First-principles data

Crystal & Space group & Theory & Remark & Near-Fermi-level density of states (DOS, window half-width ≈ 0.4 eV) [states/eV per atom] \\
\hline
Hf4Ni4Bi3Sb & Fmm2 & HSEsol & doubtful: the average over energy may be far from the value at the Fermi level itself, and can even change the other way & 0.444 \\